Ga6PAs3Sb2 [C222] was studied in DFT (r2SCAN), where its calculated largest gap near EF equals 0.593 eV and its calculated gap between the highest occupied and lowest unoccupied levels equals 0.593 eV.
Within DFT (r2SCAN), a neutral Mn-on-Sr antisite (Mn_Sr) in SrCaMnO4 [I4mm] (28-atom cell) is found to have a calculated largest gap near EF of 0.671 eV and a calculated gap between the highest occupied and lowest unoccupied levels of 0.671 eV.
A neutral In vacancy (site 4 of 4) in In4P3As [P3m1] (32-atom cell) was studied in AM05, where its calculated largest gap near EF equals 0.345 eV and its calculated gap between the highest occupied and lowest unoccupied levels equals 0.000 eV.
A Cs substitutional on Rb (Cs_Rb) in Rb4KF5 [I4/m] (1 in 12) was studied in hybrid DFT (HSE06), where its calculated largest gap near EF equals 7.591 eV and its calculated gap between the highest occupied and lowest unoccupied levels equals 7.591 eV.
Within DFT-PBEsol, a Pb substitutional on In (Pb_In) in AgZnInSe3 [Cm] (1 in 6) is found to have a calculated largest gap near EF of 0.217 eV and a calculated gap between the highest occupied and lowest unoccupied levels of 0.000 eV.
Within hybrid DFT (HSE06), an In substitutional on Zn (In_Zn) (site 1 of 3) in HgZn2O3 [Fdd2] (1 in 8) is found to have a calculated largest gap near EF of 0.391 eV and a calculated gap between the highest occupied and lowest unoccupied levels of 0.000 eV.
Within DFT (r2SCAN), a Pt substitutional on Hf (Pt_Hf) in tetragonal SrHfO3 [I4/mcm] (25% Pt) is found to have a calculated largest gap near EF of 2.258 eV and a calculated gap between the highest occupied and lowest unoccupied levels of 2.258 eV. Experimentally, undoped SrHfO3 (cubic perovskite, Pm-3m) has a band gap of 6.1 eV.
Within r2SCAN+D4, LaAuO3 [P2_1/m] is found to have a calculated largest gap near EF of 2.090 eV and a calculated gap between the highest occupied and lowest unoccupied levels of 2.090 eV.
Ge4Se3Te [Pm] was studied in GW (G0W0 from r2SCAN), where its calculated largest gap near EF equals 0.985 eV and its calculated gap between the highest occupied and lowest unoccupied levels equals 0.985 eV.
A Sb substitutional on Te (Sb_Te) in WMo3Se6Te2 [P-6m2] (1 in 6) was studied in HSE06+D3(BJ), where its calculated largest gap near EF equals 0.563 eV and its calculated gap between the highest occupied and lowest unoccupied levels equals 0.000 eV.
Within HSE06+D3(BJ), As2O3 [C2] is found to have a calculated largest gap near EF of 4.482 eV and a calculated gap between the highest occupied and lowest unoccupied levels of 4.482 eV. When As2O3 (monoclinic, P21/c) is measured, the band gap is 4.0 eV.
A neutral N-site vacancy (V_N) (site 1 of 3) in In3Al2N5 [R-3m] (70-atom cell) was studied in hybrid DFT (HSE06), where its calculated largest gap near EF equals 2.244 eV and its calculated gap between the highest occupied and lowest unoccupied levels equals 0.000 eV. In experiments on Al0.40In0.60N (alloy, P63mc), the optical gap is 2.3 eV (film, 298 K, apparent gap, high residual carrier concentration, optical transmittance).
Within GFN1-xTB (tight binding), an As substitutional on Se (As_Se) (site 2 of 3) in a sheet of PtSSe (1 in 9) (remark: doubtful: it relaxed to a cell whose proportions differ from the given one's by over 8%) is found to have a calculated largest gap near EF of 0.273 eV and a calculated gap between the highest occupied and lowest unoccupied levels of 0.000 eV.
Within r2SCAN0, RaSr3S4 [Cmmm] is found to have a calculated largest gap near EF of 4.257 eV and a calculated gap between the highest occupied and lowest unoccupied levels of 4.257 eV.
Al5As3Se3 [Pm] was studied in hybrid DFT (HSE06), where its calculated largest gap near EF equals 2.111 eV and its calculated gap between the highest occupied and lowest unoccupied levels equals 2.111 eV.
Within GW (G0W0 from r2SCAN), Na2ZrF6 [P-31m] is found to have a calculated largest gap near EF of 11.90 eV and a calculated gap between the highest occupied and lowest unoccupied levels of 11.90 eV.